First-principles data

strontium gold silicide SrAu₄Si₂ (No. 65) by r2SCAN => ΔEf -0.42 eV per atom
Sr₂Al₂GeO₇ (No. 4) by r2SCAN => energy offset between the first and second valence bands 0.00 eV
Y₈Ge₅Sb (No. 82) by r2SCAN => magnetic moment 0.05 Bohr magnetons per atom
samarium rhodium germanide Sm₂Rh₃Ge₅ (No. 72) by r2SCAN => net magnetic moment excluding 4f moments 0.00 μB per formula unit
hafnium molybdenum nitride Hf₅MoN₆ (No. 12) by r2SCAN => product of resistivity and electron mean free path along the least favourable axis 16.1 ×10⁻¹⁶ Ω m²
intermetallic ZnGa₅Al₆ (No. 12) by r2SCAN => bulk modulus B 76 GPa
BaGeSb (No. 187) by r2SCAN+rVV10 => elastic shear modulus 10.6 GPa, Young's modulus of elasticity 29.1 GPa, negative ratio of transverse to axial strain 0.38, theoretical density 5.63 g/cc, bulk modulus B 38.4 GPa, universal anisotropy 5.8
Ba₂Fe₂Ge₂N (No. 12) by r2SCAN => product of resistivity and electron mean free path along the least favourable axis 109 ×10⁻¹⁶ Ω m²
rubidium neodymium tungsten oxide RbNdW₂O₈ (No. 15) by r2SCAN => average Bader volume of Rb 23.6 Å³, average Bader volume of Nd 16.1 Å³, average Bader volume of W 9.2 Å³, average Bader volume of O 13.8 Å³
scandium zirconium boride Sc₂ZrB₆ (No. 191) by r2SCAN => size of the Zr NMR quadrupolar coupling CQ 15.5 MHz, highest zero-field quadrupole resonance frequency of the Zr nuclei 4.64 MHz, electric field gradient (EFG) Vzz at boron nuclei 0.40 ×10²¹ V/m², boron electric field gradient (EFG) asymmetry parameter 0.26, size of the B NMR quadrupolar coupling CQ 0.390 MHz, highest zero-field quadrupole resonance frequency of the B nuclei 0.197 MHz
C₁₇H₁₄O₄ (No. 2) by HSE06 => calculated direct band gap 2.65 eV, calculated E_gap with SO coupling 2.61 eV
C₂H₁₄N₆O₆P₂Zn (No. 43) by r2SCAN+rVV10 => average Bader charge of Zn 1.39 e, average Bader charge of C 1.85 e, average Bader charge of P 3.66 e, average Bader charge of O -1.53 e, average Bader charge of N -1.33 e, average Bader charge of H 0.34 e
NaCuZrS3 (Cmcm) by r2SCAN => size of the Cu NMR quadrupolar coupling CQ 3.19 MHz, highest zero-field quadrupole resonance frequency of the Cu nuclei 1.71 MHz, electric field gradient (EFG) Vzz at zirconium nuclei 4.02 ×10²¹ V/m², zirconium electric field gradient (EFG) asymmetry parameter 0.05, size of the Zr NMR quadrupolar coupling CQ 17.1 MHz, highest zero-field quadrupole resonance frequency of the Zr nuclei 5.13 MHz
Rb₂ZnSiTe₄ (No. 121) by r2SCAN+rVV10 => CBM effective mass 0.38 m0
C₆H₁₆Ag₂Br₄N₂ (No. 14) by r2SCAN+rVV10 => E_hull 76 meV/atom, energy of cohesion 3.82 eV per atom, theoretical density 3.10 g/cc
intermetallic Zr₃Ta (No. 63) by r2SCAN => calculated E_gap with SO coupling 0.00 eV
strontium arsenide Sr₂As₃ (No. 52) by HSE06 => calculated bandgap 0.00 eV
LaMg4Cu2 (P42/mnm) by r2SCAN => calculated bandgap 0.00 eV
zinc indium oxide Zn₃In₂O₆ (No. 1) by r2SCAN => ΔEf -1.69 eV per atom
HfTa3C2 (P-3m1) by r2SCAN => L* 74, colour parameter a* 1, CIELAB yellow-blue coordinate b* 3, chroma in the CIE L*a*b* colour space 3
Cr2MoO8 (Cm) by r2SCAN+U+rVV10 shifted to the HSE06 gap => long-wavelength index of refraction 2.34, optical dielectric constant 5.50, real refractive index (589 nm) 2.53, Δn (long-wavelength limit) 0.170, double refraction for 589 nm light 0.278, Abbe's number 6.7
LaPtZn2Ga (Imm2) by r2SCAN => free-carrier plasma energy without interband screening 5.14 eV, minimum Drude plasma frequency over polarization directions 3.97 eV, energy of the lowest plasmon mode 12.83 eV, Q_LSP (−ε′/ε″) at 633 nm 0.65, solar absorptance of an opaque sample 34 %, T_lum (film thickness 10 nm) 33 %
La4RuAg (F-43m) by r2SCAN => minimum lanthanum–ruthenium bond distance d_min 2.81 Å, Ag–Ag nearest-neighbor distance 3.11 Å, minimum lanthanum–silver bond distance d_min 3.43 Å
Sc3IrZn3Ge2 (P-62m) by r2SCAN => ΔEf -0.74 eV per atom